Simulation summary

Task: estimate the optB88-vdW//rev-vdW-DF2 result for the elementary step MoO(acac)* → O* + Mo(acac)* over Mo(110) (acac: acetylacetonate) (remark: the same calculation in rev-vdW-DF2 missed its lab check; the barrier may be far too high, as the path may not begin at the reactant's lowest pose).
Answer: forward barrier Ea,fwd, referenced to the adsorbed reactant 1.04 eV

Task: estimate the r2SCAN+rVV10//rev-vdW-DF2 result for the dissociation of adsorbed BH3 into adsorbed BH2 and H on F-precovered Ru(0001) (11.8 F atoms per nm²) (in-plane cell area 1.02 nm²) (remark: the same calculation in rev-vdW-DF2 missed its lab check on clean surfaces' barriers; the barrier may be too high, as the path starts above the reactants' lowest state).
Answer: forward barrier Ea,fwd, referenced to the adsorbed reactant 0.89 eV, activation energy of the reverse reaction from the separately adsorbed products 0.31 eV and coverage-induced shift of the transition-state energy from its clean-surface value, both relative to the gas phase 2.41 eV